Calculated properties

HSE06 run on Ni₂RhSc₄(0001) surface (space group R-3m), 21.6 Å thick film finished: density of states within about 0.2 eV of the Fermi level = 0.385 states/eV per atom
HSE06 run on IrSbP (space group P21/c), (001) surface, 8.6 Å film (remark: doubtful) finished: work function = 4.76 eV
vdW-DF2 run on Cu₂AgO₄ (space group C2/c) finished: density of states within about 0.4 eV of the Fermi level = 0.414 states/eV per atom
PBEsol run on Co₂LaSiP(100) surface (space group I4mm), 7.9 Å thick film finished: mean distance to the nearest neighbour = 2.321 Å, distance between the film's outermost nuclei = 6.131 Å, shortest distance between two atoms = 2.121 Å
r2SCAN run on Ga₂In₃P₅(100) surface (space group I-4m2), 4.0 Å thick film finished: surface energy = 0.62 J/m2
PBEsol+DMFT run on Ir3Si (space group I4/mcm), Ru substituting for Si, 1 in 8 finished: largest lasting moment of a d shell in the paramagnet = 0.445 μB, largest instantaneous moment of a d shell = 1.584 μB
PBEsol run on Al₂In₂PSb₃ (space group Cm) finished: computed band gap = 0.22 eV
rMS-RPBEl run on RuTaBa₂O₆ (space group Cmmm), Cl-on-O substitution (next to 2 Ru), 1 in every 18 substituted finished: density of states within about 0.4 eV of the Fermi level = 0.140 states/eV per atom, spin polarisation near the Fermi level = -23.77 %, net spin moment of the cell = 2 μB, largest spin moment on one atom = 0.881 μB
HSE06 run on CaSrNF(11-20) surface (space group R3m), 5.4 Å thick film finished: ionization energy = 2.85 eV
r2SCAN run on Ta3S2 (space group I4/mmm), neutral C interstitial, 25-atom cell finished: density of states within about 0.4 eV of the Fermi level = 0.427 states/eV per atom
r²SCAN+rVV10 run on BiInTi₄N₂ (space group P-6m2), B-on-N substitution, 1 in every 8 substituted finished: substitution energy = 2.18 eV
r2SCAN run on CoRuMnV(110) surface (space group F-43m), 6.2 Å thick film (remark: doubtful) finished: work function = 4.74 eV